Computed values

Calculations on Ga₂CdSiO₆ (#187) (on the lattice of ZnGa2SiO6) with r2SCAN+D4 yield a calculated electronic band gap of 0.00 eV.
Calculations on UCuAs2 (P4/nmm) (+1.5% biaxial strain in the (001) plane) with r2SCAN meta-GGA yield a calculated electronic band gap of 0.00 eV.